1. amorphous InGaZnO4 (cooled at 3 K/ps), O atom (bonded to 1 In, 1 Ga and 1 Zn; to 2 In, 1 Ga and 1 Zn without the defect; 3.89 Å from the defect) at an O vacancy holding one H (charge +1; as H on metal; the missing O was bonded to 2 In, 1 Ga and 1 Zn; nearest metals Ga at 1.6 Å, Zn at 2.0 Å, In at 2.2 Å, In at 2.6 Å and Zn at 3.3 Å): DFT-r2SCAN (remark: such values missed their lab check; a learned potential made the glass) ¹⁷O quadrupole coupling constant (C_Q) 4.49 MHz, η_Q 0.29